{"formula": "Sr2SiO4", "sg": "Fddd, No. 70", "xc": "r2SCAN", "volume [Å³/atom]": 15}
{"formula": "TiPt2S2Se4", "sg": "P3m1, No. 156", "case": "-1.5% (0001) biaxial strain", "xc": "rVV10", "density of states within about 0.2 eV of the Fermi level [states/eV per atom]": 0.261, "energy relative to the unstrained cell [meV/atom]": 4.479, "mean in-plane stress, positive in tension [GPa]": -2.247}